Computed values

We ran HSE06-D3(BJ)//r2SCAN+rVV10 on the reaction Zr* + 4 F* + 4 SiI4(g) → Zr vacancy + ZrI4(g) + 4 SiFI3(g) at a top Zr atom (originally bonded to 6 F) on amorphous ZrF4 (1.39 nm² cell) (remark: r2SCAN+rVV10 missed its lab check on which materials etch; one site of one small amorphous model) and found that its ΔE_overall per atom removed is 1.98 eV.
We ran ωB97M-V//r2SCAN+rVV10 on the etch reaction MnCl2(s) + 2 NH3(g) → Mn(NH2)2(g) + 2 HCl(g) of bulk crystalline MnCl₂ in R-3m (remark: only r2SCAN+rVV10 has a lab check's verdict) and found that its ΔE_overall per atom removed is 5.24 eV.